Calculated properties

Q: What does HSE06 (unrelaxed) give for phosphorus in place of germanium at site 3, coordinated to 4 Ti and 2 Si, inside the amorphous Ti0.33(Si,Ge)0.67 layer contacting the Si0.5Ge0.5 substrate (sample 3)?
A: The segregation energy with respect to a bulk site is -0.98 eV and the ΔΦBn is -0.154 eV.

Task: estimate the HSE06 + spin-orbit coupling result for P in a void on the film side of the a-Ti0.50Si0.50/Si interface (sample 1, site 2, coordinated by 1 Ti and 4 Si).
Answer: segregation energy with respect to a bulk site -0.77 eV and ΔΦBn 0.110 eV